DFT results

Compound & Space group & Case & Method & Remark & Total net spin on barium atoms [electrons] & Total net spin on fluorine atoms [electrons] & Total net spin on hafnium atoms [electrons] & Total net spin on oxygen atoms [electrons] \\
\hline
monoclinic HfO$_{2}$ & P2$_{1}$/c & Ba–F defect pair (Ba$_{\mathrm{Hf}}$–F$_{\mathrm{i}}$), 0 charge state, S = 1/2, symmetry close to C1 & PBEsol on HSE06 geometries & a lower, rearranged state exists & 0.04 & 0.00 & -0.02 & 0.98 \\